HSE06 hybrid DFT predicts that the titanium interstitial in o-hafnium oxide (Pca2$_{1}$) has a r$_{min}$(Ti–O), charge state q = +4 of 1.86 Å, a r$_{min}$(Ti–O), charge state q = +3 of 1.92 Å, a r$_{min}$(Ti–O), charge state q = +2 of 1.93 Å, a r$_{min}$(Ti–O), charge state q = +1 of 1.96 Å, a r$_{min}$(Ti–O), charge state q = 0 of 2.04 Å and a r$_{min}$(Ti–O), charge state q = -2 of 2.04 Å.